First-principles data

| compound | case | method | remark | strain energy relative to the stress-free cell [meV per formula unit] | mean in-plane stress (positive if tensile) [GPa] |
|---|---|---|---|---|---|
| rutile polymorph of TiO₂ | (111) epilayer with 0% biaxial strain, sp. gr. I212121 | DFT (PBEsol) | not checked against measurements; its symmetry isn't settled | 0.0 | 0.0 |